PBEsol on r²SCAN+rVV10 geometries gives perovskite SrTiO3 with 1 C for Ti in 4 formula units (stress-free, space group P1, pseudocubic axes a ≤ b ≤ c) (remark: not checked against measurements) an average Born effective charge of Sr along the a axis of 2.58 e, a site-averaged b-axis Born effective charge of strontium of 2.58 e, an average Born effective charge of Sr along the c axis of 2.55 e, an average Born effective charge of C along the a axis of 2.53 e, a site-averaged b-axis Born effective charge of carbon of 2.93 e and an average Born effective charge of C along the c axis of 2.10 e.
PBEsol on r²SCAN+rVV10 geometries gives a SrTiO3/BaZrO3 superlattice (perovskite structure, (110) orientation) (3 and 1 cation planes in turn, stress-free, space group Pmc21, pseudocubic axes a ≤ b) (remark: not checked against measurements) an average Born effective charge of Sr along the a axis of 2.54 e, a site-averaged b-axis Born effective charge of strontium of 2.54 e, an average Born effective charge of Sr along the c axis of 2.60 e, an average Born effective charge of Ba along the a axis of 2.76 e, a site-averaged b-axis Born effective charge of barium of 2.76 e and an average Born effective charge of Ba along the c axis of 2.77 e.
PBEsol on r²SCAN+rVV10 geometries gives a perovskite cell of 4 SrTiO3 units with co-substitution of 1 Sr by La and 1 Ti by Al (minimum-energy configuration among those sampled, fully optimized, P2 symmetry, a ≤ b ≤ c in pseudocubic notation) (remark: not checked against measurements) an average Born effective charge of Sr along the a axis of 2.52 e, a site-averaged b-axis Born effective charge of strontium of 2.58 e, an average Born effective charge of Sr along the c axis of 2.66 e, an average Born effective charge of La along the a axis of 4.38 e, a site-averaged b-axis Born effective charge of lanthanum of 4.11 e and an average Born effective charge of La along the c axis of 4.33 e.
PBEsol on r²SCAN+rVV10 geometries gives perovskite SrTiO3 with 1 Mg for Ti and 1 O vacancy in 8 formula units (lowest arrangement found, stress-free, space group P1, pseudocubic axes a ≤ b ≤ c) (remark: not checked against measurements; its symmetry isn't settled) an average Born effective charge of Sr along the a axis of 2.61 e, a site-averaged b-axis Born effective charge of strontium of 2.48 e, an average Born effective charge of Sr along the c axis of 2.49 e, an average Born effective charge of Ti along the a axis of 6.52 e, a site-averaged b-axis Born effective charge of titanium of 6.65 e and an average Born effective charge of Ti along the c axis of 6.68 e.
PBEsol on r²SCAN+rVV10 geometries gives perovskite-phase SrTiO3 ((111) film clamped to the lattice of SrVO3, space group P-1, pseudocubic axes a ≤ b ≤ c) (remark: not checked against measurements) an average Born effective charge of Sr along the a axis of 2.53 e, a site-averaged b-axis Born effective charge of strontium of 2.54 e, an average Born effective charge of Sr along the c axis of 2.56 e, an average Born effective charge of Ti along the a axis of 7.26 e, a site-averaged b-axis Born effective charge of titanium of 7.26 e and an average Born effective charge of Ti along the c axis of 7.26 e.
PBEsol on r²SCAN+rVV10 geometries predicts that SrO in the B1 (NaCl) phase (stress-free, space group Fm-3m, pseudocubic axes a ≤ b ≤ c) (remark: not checked against measurements) has an average Born effective charge of Sr along the a axis of 2.45 e, a site-averaged b-axis Born effective charge of strontium of 2.45 e, an average Born effective charge of Sr along the c axis of 2.45 e, an average Born effective charge of O along the a axis of -2.45 e, a site-averaged b-axis Born effective charge of oxygen of -2.45 e and an average Born effective charge of O along the c axis of -2.45 e.
PBEsol on r²SCAN+rVV10 geometries predicts that a SrO/BaO superlattice (rock salt, (001) orientation) (3/1 periodicity in cation planes, stress-free P4/mmm structure, pseudocubic frame with a ≤ b) (remark: not checked against measurements) has an average Born effective charge of Sr along the a axis of 2.43 e, a site-averaged b-axis Born effective charge of strontium of 2.43 e, an average Born effective charge of Sr along the c axis of 2.50 e, an average Born effective charge of Ba along the a axis of 2.89 e, a site-averaged b-axis Born effective charge of barium of 2.89 e and an average Born effective charge of Ba along the c axis of 2.55 e.
PBEsol on r²SCAN+rVV10 geometries gives RP-structured Sr4Ti3O10 ((001) film clamped to the lattice of SrMoO3, space group Aea2, the ideal Ruddlesden-Popper cell's axes a ≤ b) (remark: not checked against measurements; its symmetry isn't settled) an average Born effective charge of Sr along the a axis of 2.47 e, a site-averaged b-axis Born effective charge of strontium of 2.47 e, an average Born effective charge of Sr along the c axis of 2.66 e, an average Born effective charge of Ti along the a axis of 6.50 e, a site-averaged b-axis Born effective charge of titanium of 6.50 e and an average Born effective charge of Ti along the c axis of 6.24 e.
PBEsol on r²SCAN+rVV10 geometries predicts that perovskite SrTiO3 with 7 Zr for Ti in 8 formula units (one quasi-random cell, stress-free, space group P-1, pseudocubic axes a ≤ b ≤ c) (remark: not checked against measurements) has an average Born effective charge of Sr along the a axis of 2.47 e, a site-averaged b-axis Born effective charge of strontium of 2.51 e, an average Born effective charge of Sr along the c axis of 2.52 e, an average Born effective charge of Zr along the a axis of 6.04 e, a site-averaged b-axis Born effective charge of zirconium of 6.03 e and an average Born effective charge of Zr along the c axis of 6.03 e.
PBEsol on r²SCAN+rVV10 geometries predicts that RP-structured Sr3Zr2O7 (fully relaxed, space group Cmc2_1, axes of the ideal Ruddlesden-Popper cell with a ≤ b) (remark: not checked against measurements) has an average Born effective charge of Sr along the a axis of 2.41 e, a site-averaged b-axis Born effective charge of strontium of 2.41 e, an average Born effective charge of Sr along the c axis of 2.61 e, an average Born effective charge of Zr along the a axis of 5.85 e, a site-averaged b-axis Born effective charge of zirconium of 5.85 e and an average Born effective charge of Zr along the c axis of 5.34 e.
PBEsol on r²SCAN+rVV10 geometries gives perovskite SrTiO3 with 2 Al substituting for Ti and 1 O vacancy per 8 formula units (lowest arrangement found, stress-free, space group Amm2, pseudocubic axes a ≤ b ≤ c) (remark: not checked against measurements; its symmetry isn't settled) an average Born effective charge of Sr along the a axis of 2.48 e, a site-averaged b-axis Born effective charge of strontium of 2.48 e, an average Born effective charge of Sr along the c axis of 2.62 e, an average Born effective charge of Ti along the a axis of 6.68 e, a site-averaged b-axis Born effective charge of titanium of 6.68 e and an average Born effective charge of Ti along the c axis of 7.19 e.
PBEsol on r²SCAN+rVV10 geometries gives a (110) superlattice of perovskite SrTiO3 and SrHfO3 (1 and 1 cation planes in turn, stress-free, space group P21, pseudocubic axes a ≤ b) (remark: not checked against measurements) an average Born effective charge of Sr along the a axis of 2.52 e, a site-averaged b-axis Born effective charge of strontium of 2.54 e, an average Born effective charge of Sr along the c axis of 2.53 e, an average Born effective charge of Hf along the a axis of 6.35 e, a site-averaged b-axis Born effective charge of hafnium of 6.32 e and an average Born effective charge of Hf along the c axis of 5.72 e.
PBEsol on r²SCAN+rVV10 geometries predicts that Sn-substituted perovskite SrTiO3 (5 Sn on Ti sites per 8 formula units) (single quasirandom supercell with P1 symmetry at zero stress, pseudocubic axes a, b, c from shortest to longest) (remark: not checked against measurements; its symmetry isn't settled) has an average Born effective charge of Sr along the a axis of 2.51 e, a site-averaged b-axis Born effective charge of strontium of 2.54 e, an average Born effective charge of Sr along the c axis of 2.58 e, an average Born effective charge of Ti along the a axis of 6.24 e, a site-averaged b-axis Born effective charge of titanium of 6.23 e and an average Born effective charge of Ti along the c axis of 5.79 e.
PBEsol on r²SCAN+rVV10 geometries gives perovskite-type SrTiO3 co-doped on the Ti sublattice with 1 Sc and 1 Ta per 8 formula units (minimum-energy configuration among those sampled, fully optimized, P1 symmetry, a ≤ b ≤ c in pseudocubic notation) (remark: not checked against measurements; functionals give different space groups) an average Born effective charge of Sr along the a axis of 2.55 e, a site-averaged b-axis Born effective charge of strontium of 2.55 e, an average Born effective charge of Sr along the c axis of 2.53 e, an average Born effective charge of Ti along the a axis of 6.75 e, a site-averaged b-axis Born effective charge of titanium of 6.77 e and an average Born effective charge of Ti along the c axis of 6.53 e.
PBEsol on r²SCAN+rVV10 geometries gives perovskite-phase SrTiO3 (epitaxial (111) film, -0.5% in-plane biaxial strain, P-1 symmetry, axes apc ≤ bpc ≤ cpc) (remark: not checked against measurements; its symmetry isn't settled) an average Born effective charge of Sr along the a axis of 2.53 e, a site-averaged b-axis Born effective charge of strontium of 2.54 e, an average Born effective charge of Sr along the c axis of 2.56 e, an average Born effective charge of Ti along the a axis of 7.28 e, a site-averaged b-axis Born effective charge of titanium of 7.29 e and an average Born effective charge of Ti along the c axis of 7.30 e.
PBEsol on r²SCAN+rVV10 geometries predicts that Ruddlesden-Popper Sr2HfO4 (stress-free, space group P42/ncm, the ideal Ruddlesden-Popper cell's axes a ≤ b) (remark: not checked against measurements) has an average Born effective charge of Sr along the a axis of 2.36 e, a site-averaged b-axis Born effective charge of strontium of 2.36 e, an average Born effective charge of Sr along the c axis of 2.63 e, an average Born effective charge of Hf along the a axis of 5.66 e, a site-averaged b-axis Born effective charge of hafnium of 5.66 e and an average Born effective charge of Hf along the c axis of 4.93 e.